formula & space group & system & theory & remark & result \\
\hline
TiNi2Cu & I-4m2, tetragonal & - & r2SCAN & - & phonon-induced electrical resistivity parallel to the basal plane at room temperature 8.509 μΩ·cm; phonon-limited electrical resistivity ρ_c at room temperature 14.03 μΩ·cm; dimensionless electron–phonon coupling λ_el-ph 0.151; average distance an electron travels between collisions at room temperature 14.81 nm \\
VP & P-6m2 & - & PBEsol & - & phonon-induced electrical resistivity parallel to the basal plane at room temperature 34.96 μΩ·cm; phonon-limited electrical resistivity ρ_c at room temperature 14.12 μΩ·cm; dimensionless electron–phonon coupling λ_el-ph 0.159; average distance an electron travels between collisions at room temperature 13.61 nm \\
Zr3Au & P4/mmm, tetragonal & - & PBEsol & - & phonon-induced electrical resistivity parallel to the basal plane at room temperature 34.33 μΩ·cm; phonon-limited electrical resistivity ρ_c at room temperature 55.16 μΩ·cm; dimensionless electron–phonon coupling λ_el-ph 0.372; average distance an electron travels between collisions at room temperature 5.106 nm \\
Na5Sn2 & R-3m, rhombohedral & - & PBEsol & - & phonon-induced electrical resistivity parallel to the basal plane at room temperature 28.31 μΩ·cm; phonon-limited electrical resistivity ρ_c at room temperature 49.03 μΩ·cm; dimensionless electron–phonon coupling λ_el-ph 0.234; average distance an electron travels between collisions at room temperature 11.76 nm \\
WRu2Ir & P4/mmm, tetragonal & - & r2SCAN & - & phonon-induced electrical resistivity parallel to the basal plane at room temperature 11.50 μΩ·cm; phonon-limited electrical resistivity ρ_c at room temperature 12.05 μΩ·cm; dimensionless electron–phonon coupling λ_el-ph 0.460; average distance an electron travels between collisions at room temperature 8.128 nm \\
Ti2VAlC2 & P3m1 & - & r2SCAN & - & phonon-induced electrical resistivity parallel to the basal plane at room temperature 30.68 μΩ·cm; phonon-limited electrical resistivity ρ_c at room temperature 140.2 μΩ·cm; dimensionless electron–phonon coupling λ_el-ph 0.168; average distance an electron travels between collisions at room temperature 8.628 nm \\
ZnTi2Mo & P4/mmm, tetragonal & - & PBEsol & - & phonon-induced electrical resistivity parallel to the basal plane at room temperature 27.44 μΩ·cm; phonon-limited electrical resistivity ρ_c at room temperature 35.67 μΩ·cm; dimensionless electron–phonon coupling λ_el-ph 0.560; average distance an electron travels between collisions at room temperature 3.419 nm \\
Sr2Cd2SiGe & P4mm & on the lattice of Sr2Mg2SiGe & r2SCAN & doubtful & phonon-induced electrical resistivity parallel to the basal plane at room temperature 47.86 μΩ·cm; phonon-limited electrical resistivity ρ_c at room temperature 1062 μΩ·cm; dimensionless electron–phonon coupling λ_el-ph 0.174; average distance an electron travels between collisions at room temperature 13.88 nm \\
ScV3B8 & P6/mmm & - & r2SCAN & - & phonon-induced electrical resistivity parallel to the basal plane at room temperature 10.79 μΩ·cm; phonon-limited electrical resistivity ρ_c at room temperature 17.28 μΩ·cm; dimensionless electron–phonon coupling λ_el-ph 0.255; average distance an electron travels between collisions at room temperature 11.52 nm \\
TiZrInGa & P4mm, tetragonal & - & r2SCAN & - & phonon-induced electrical resistivity parallel to the basal plane at room temperature 15.14 μΩ·cm; phonon-limited electrical resistivity ρ_c at room temperature 57.71 μΩ·cm; dimensionless electron–phonon coupling λ_el-ph 0.280; average distance an electron travels between collisions at room temperature 7.297 nm \\
Ti2PtSi2 & P4/mbm, tetragonal & - & r2SCAN & doubtful & phonon-induced electrical resistivity parallel to the basal plane at room temperature 97.63 μΩ·cm; phonon-limited electrical resistivity ρ_c at room temperature 151.7 μΩ·cm; dimensionless electron–phonon coupling λ_el-ph 0.437; average distance an electron travels between collisions at room temperature 3.264 nm \\
ScAlSi & I4/mmm & on the lattice of ScAlGe & r2SCAN & - & phonon-induced electrical resistivity parallel to the basal plane at room temperature 23.53 μΩ·cm; phonon-limited electrical resistivity ρ_c at room temperature 23.57 μΩ·cm; dimensionless electron–phonon coupling λ_el-ph 0.397; average distance an electron travels between collisions at room temperature 7.275 nm \\
Nb4GaGeC2 & P-6m2 & - & r2SCAN & - & phonon-induced electrical resistivity parallel to the basal plane at room temperature 20.14 μΩ·cm; phonon-limited electrical resistivity ρ_c at room temperature 57.91 μΩ·cm; dimensionless electron–phonon coupling λ_el-ph 0.407; average distance an electron travels between collisions at room temperature 6.719 nm \\
CaLuNi2As2 & P-3m1 & - & r2SCAN & - & phonon-induced electrical resistivity parallel to the basal plane at room temperature 11.79 μΩ·cm; dimensionless electron–phonon coupling λ_el-ph 0.199; average distance an electron travels between collisions at room temperature 12.70 nm \\
Mg2Pt4Zn2B & I4/mmm, tetragonal & - & r2SCAN & - & phonon-induced electrical resistivity parallel to the basal plane at room temperature 22.68 μΩ·cm; phonon-limited electrical resistivity ρ_c at room temperature 14.60 μΩ·cm; dimensionless electron–phonon coupling λ_el-ph 0.498; average distance an electron travels between collisions at room temperature 9.858 nm \\
Sr2IrGe & R3m & on the lattice of Sr2NiGe & PBEsol & - & phonon-induced electrical resistivity parallel to the basal plane at room temperature 33.40 μΩ·cm; phonon-limited electrical resistivity ρ_c at room temperature 132.8 μΩ·cm; dimensionless electron–phonon coupling λ_el-ph 0.785; average distance an electron travels between collisions at room temperature 4.965 nm \\
Sc2Ag3 & I4/mmm & - & PBEsol & doubtful & phonon-induced electrical resistivity parallel to the basal plane at room temperature 23.95 μΩ·cm \\
Sc3PtZn3Si2 & P-62m, hexagonal & - & r2SCAN & - & phonon-induced electrical resistivity parallel to the basal plane at room temperature 48.78 μΩ·cm; phonon-limited electrical resistivity ρ_c at room temperature 35.94 μΩ·cm; dimensionless electron–phonon coupling λ_el-ph 0.388; average distance an electron travels between collisions at room temperature 6.247 nm \\
V4InSiC2 & P-6m2, hexagonal & on the lattice of V4InGaC2 & PBEsol & - & phonon-induced electrical resistivity parallel to the basal plane at room temperature 21.48 μΩ·cm; phonon-limited electrical resistivity ρ_c at room temperature 107.0 μΩ·cm; dimensionless electron–phonon coupling λ_el-ph 0.316; average distance an electron travels between collisions at room temperature 4.877 nm \\
ZrTiBSe & P-6m2, hexagonal & on the lattice of ZrTiCSe & r2SCAN & - & phonon-induced electrical resistivity parallel to the basal plane at room temperature 21.32 μΩ·cm; phonon-limited electrical resistivity ρ_c at room temperature 76.60 μΩ·cm; dimensionless electron–phonon coupling λ_el-ph 0.378; average distance an electron travels between collisions at room temperature 5.229 nm \\
TaNbCSn & P-3m1, trigonal & on the lattice of VNbCSn & r2SCAN & - & phonon-induced electrical resistivity parallel to the basal plane at room temperature 11.53 μΩ·cm; phonon-limited electrical resistivity ρ_c at room temperature 25.55 μΩ·cm; dimensionless electron–phonon coupling λ_el-ph 0.421; average distance an electron travels between collisions at room temperature 8.443 nm \\
TaZnAl2 & I-4m2 & on the lattice of WZnAl2 & r2SCAN & - & phonon-induced electrical resistivity parallel to the basal plane at room temperature 12.37 μΩ·cm; phonon-limited electrical resistivity ρ_c at room temperature 10.63 μΩ·cm; dimensionless electron–phonon coupling λ_el-ph 0.216; average distance an electron travels between collisions at room temperature 13.76 nm \\
BaCd2AgGe & I4mm, tetragonal & - & r2SCAN & - & phonon-induced electrical resistivity parallel to the basal plane at room temperature 24.33 μΩ·cm; phonon-limited electrical resistivity ρ_c at room temperature 16.04 μΩ·cm; dimensionless electron–phonon coupling λ_el-ph 0.363; average distance an electron travels between collisions at room temperature 9.477 nm \\
HfNbPd & P4/nmm & on the lattice of HfNbAg & PBEsol & - & phonon-induced electrical resistivity parallel to the basal plane at room temperature 27.04 μΩ·cm; phonon-limited electrical resistivity ρ_c at room temperature 28.84 μΩ·cm; dimensionless electron–phonon coupling λ_el-ph 0.419; average distance an electron travels between collisions at room temperature 4.984 nm \\